Calculated properties

[r2SCAN meta-GGA] amorphous Ga-Zn oxide (Ga:Zn = 1:2), O atom (bonded to 4 Zn; 3.66 Å from the defect) at an O vacancy holding one H (charge -1; as H on metal; the missing O was bonded to 1 Ga and 3 Zn; nearest metals Ga at 1.7 Å, Zn at 1.9 Å, Zn at 2.1 Å, Zn at 2.3 Å and Ga at 3.5 Å) (remark: such values missed their lab check; a learned potential made the glass; metals trap two of the electrons, and in HSE06 such forms are almost never as stable as charge +1): C_Q(¹⁷O) = 1.70 MHz, electric field gradient asymmetry parameter = 0.28
[r2SCAN meta-GGA] amorphous indium gallium zinc oxide with an atomic ratio of In:Ga:Zn = 3:1:1, O atom (bonded to 1 In and 2 Ga at 1.88 to 2.17 Å), defect-free, melt-quenched sample 5 (remark: such values missed their lab check; a learned potential made the glass): C_Q(¹⁷O) = 5.38 MHz, electric field gradient asymmetry parameter = 0.78
[LAK on r²SCAN geometries] amorphous In-Ga-Zn oxide (In:Ga:Zn = 3:1:2), O atom (bonded to 2 In and 1 Ga; 3.32 Å from the defect) at an O vacancy (charge 0; the missing O was bonded to 1 In and 2 Zn; nearest metals Zn at 1.7 Å, Zn at 1.8 Å, In at 1.8 Å, In at 3.2 Å and Ga at 3.5 Å) (remark: such values missed their lab check; a learned potential made the glass): C_Q(¹⁷O) = 4.33 MHz
[r2SCAN meta-GGA] amorphous indium gallium zinc oxide with an atomic ratio of In:Ga:Zn = 1:4:1, O atom (bonded to 2 In and 1 Ga; 2.52 Å from the defect) at an O vacancy (charge +2; the missing O was bonded to 1 In and 2 Ga; nearest metals In at 1.8 Å, Ga at 2.2 Å, Ga at 2.5 Å, In at 3.2 Å and Ga at 3.5 Å) (remark: such values missed their lab check; a learned potential made the glass; includes a lasting rearrangement of the glass): C_Q(¹⁷O) = 6.86 MHz, electric field gradient asymmetry parameter = 0.45
[HSE06 on r²SCAN geometries] a-GaZnO (Ga:Zn = 1:1), O atom (bonded to 2 Ga and 1 Zn at 1.82 to 2.03 Å), defect-free, melt-quenched sample 7 (remark: such values missed their lab check; a learned potential made the glass): C_Q(¹⁷O) = 5.93 MHz
[HSE06 on r²SCAN geometries] amorphous Ga-Zn oxide (Ga:Zn = 1:5), O atom (bonded to 4 Zn; 3.79 Å from the defect) at interstitial H (charge -1; as a hydroxyl; nearest metals Zn at 2.2 Å, Zn at 2.4 Å, Zn at 2.4 Å, Zn at 2.4 Å and Zn at 2.8 Å) (remark: such values missed their lab check; a learned potential made the glass; it may ionize in a larger cell; metals trap two of the electrons, and in HSE06 such forms are almost never as stable as charge +1; includes a lasting rearrangement of the glass): C_Q(¹⁷O) = -1.71 MHz
[LAK on r²SCAN geometries] low-density a-InGaZnO4 model with ρ = 4.75 g·cm⁻³, O atom (bonded to 2 Ga and 1 Zn; 2.56 Å from the defect) at an O vacancy holding one H (charge -1; as H on metal; the missing O was bonded to 2 In, 1 Ga and 1 Zn; nearest metals In at 1.7 Å, Ga at 2.0 Å, In at 2.4 Å, Zn at 2.7 Å and Zn at 3.4 Å) (remark: such values missed their lab check; a learned potential made the glass; it may ionize in a larger cell; metals trap two of the electrons, and in HSE06 such forms are almost never as stable as charge +1): C_Q(¹⁷O) = 3.86 MHz
[LAK on r²SCAN geometries] a-InZnO (In:Zn = 2:1), O atom (bonded to 4 In; 3.10 Å from the defect) at an O vacancy (charge +2; the missing O was bonded to 2 In and 2 Zn; nearest metals Zn at 2.0 Å, In at 2.2 Å, Zn at 2.3 Å, In at 2.4 Å and In at 3.6 Å) (remark: such values missed their lab check; a learned potential made the glass; includes a lasting rearrangement of the glass): C_Q(¹⁷O) = 3.73 MHz